Calculated properties

Interstitial C next to a vacancy of Al in Al5W (P6322) (vacancy on the 2d Al site) was studied in PBEsol + defect scattering theory (remark: not checked against measurements; only the initial slope, as a whole at.% may add far less), where its direction-averaged residual resistivity per atomic percent in the dilute limit equals 50.6 μΩ cm per at.%.